Computed values

According to vdW-DF2, Hg3ZnS2Te2 [P3m1] (+2.4% biaxial strain in the (0001) plane) has a volume of 33.8 Å3/atom.

At the MEAM (force field) level, Pt4Ni5 [I4/mmm] (+1.6% (001) biaxial strain) shows a volume of 12.9 Å3/atom.

At the MS0 level, Mg3SSe2 [Immm] shows a volume of 19.4 Å3/atom.

According to DFT-PBEsol, CaCuAs [P4/nmm] has a volume of 18.9 Å3/atom.

According to PET-OMAD-S (machine-learned potential), HfGeSi2O8 [P3] (+0.8% (0001) biaxial strain) has a volume of 19.0 Å3/atom.

According to DFT-PBEsol, CdHgV2O6 [P1] (P1 order with 50% unlike pairs) has a volume of 18.4 Å3/atom.

At the GAM level, Cd6Zn2Se5Te3 [P3m1] shows a volume of 32.4 Å3/atom.

According to SevenNet-l3i5 (machine-learned potential), PdPt3Ge8 [Pm-3m] has a volume of 18.4 Å3/atom.

At the DFT-HSE06 level, Ga3AlPSb3 [Pmm2] shows a volume of 26.6 Å3/atom.

According to rev-vdW-DF2, Ir2PtAl3 [P4/mmm] has a volume of 14.0 Å3/atom.

According to DFT-PBEsol, Nb6CuAsP [P-6] (+2.4% (0001) biaxial strain) has a volume of 16.5 Å3/atom.

According to mBEEF, NaCuHgSiS4 [I-4] has a volume of 21.6 Å3/atom.

At the MACE-MPA-0 (machine-learned potential) level, MgCd4S4Te [R3m] (+2.4% uniaxial strain along [0001]) shows a volume of 27.8 Å3/atom.

According to DFT-r2SCAN, W4Mo3 [I4/mmm] has a volume of 15.8 Å3/atom.

According to DFT-HSE06, SrAg2GeS4 [Pmn21] (+1.5% (100) biaxial strain) has a volume of 25.0 Å3/atom.

At the PET-OMat-S+D3(BJ) (machine-learned potential) level, BiSeBr [P3m1] shows a volume of 31.4 Å3/atom.